Simulation summary

half-Heusler DyPtSb (311), top layer Dy, then Sb by r2SCAN → work function 2.83 eV
CoAsS (001) (space group Pmn2$_{1}$), top layer As, then Co by r2SCAN → work function 4.94 eV
intermetallic Ni$_{5}$Al$_{3}$ (110) (space group Cmmm), top layer NiAl, then Ni by r2SCAN → work function 4.47 eV
intermetallic RhSn$_{4}$ (10$\bar{1}$1) (space group P3$_{1}$21), top layer half a plane of Sn, then 4 Sn by r2SCAN → work function 4.34 eV
Mg$_{2}$VRh$_{5}$B$_{2}$ (magnesium vanadium rhodium boride) (space group P4/mbm), (110) surface, top layer 2 Rh, then Mg$_{2}$Rh$_{2}$B$_{2}$ by r2SCAN → work function 4.01 eV
Ba4SrCa8 (space group R-3m), (10-11) surface, ending in half a plane of Ca over Ba, Ca, Ca, Ba, Ca, Ca, Ba, Ca and Ca by r2SCAN → work function 2.52 eV
Mo$_{2}$SbS$_{2}$ (100) (space group P2$_{1}$/m), top layer Mo, then S by r2SCAN → work function 3.70 eV
intermetallic Mg$_{3}$Pt (10$\bar{1}$1) (space group P6$_{3}$/mmc), top layer Mg, then 2 Mg by r2SCAN → work function 3.40 eV
intermetallic Fe$_{5}$Ni$_{3}$ (110) (space group Cmmm), top layer half a plane of FeNi, then Fe by r2SCAN → work function 4.34 eV
Sr$_{7}$Nb$_{6}$O$_{21}$ (strontium niobium oxide) (space group R$\bar{3}$), (10$\bar{1}$1) surface, top layer SrO$_{2}$, then SrO (out of SrO$_{2}$) and NbO$_{2}$ by r2SCAN → work function 2.45 eV
intermetallic Tb$_{4}$PtGa$_{12}$ (110) (space group Im$\bar{3}$m), top layer half a plane of Ga, then Tb$_{2}$PtGa$_{2}$ by r2SCAN → work function 3.99 eV
YNiAl4Ge2 (space group R-3m), (10-11) surface, ending in half a plane of Y over Al by r2SCAN → work function 3.59 eV
Y$_{3}$Co$_{11}$B$_{4}$ (yttrium cobalt boride) (space group P6/mmm), (10$\bar{1}$0) surface, top layer CoB$_{2}$, then 6 Co by r2SCAN → work function 5.16 eV
LaNiRhSbP (001) (space group P4/nmm), top layer half a plane of La, then Rh by r2SCAN → work function 2.00 eV
Pd$_{3}$S (palladium sulfide) (space group Cmcm), (001) surface, top layer half a plane of Pd, then Pd$_{2}$S by r2SCAN → work function 4.67 eV
La2MgPt2Zn3 (space group Cm), (100) surface, ending in half a plane of La over La and 2 Zn by r2SCAN → work function 2.50 eV